rev-vdW-DF2 run on RuCp adsorbed on Ru(0001) precovered with 3.9 N per nm², 1.02 nm² cell (remark: the search may have missed a lower arrangement of the layer) finished: nearest-neighbor distance from adsorbate Ru to surface Ru = 2.58 Å, longest ruthenium-carbon bond length in the adsorbate = 2.26 Å, maximum C–C bond distance in the adsorbate = 1.44 Å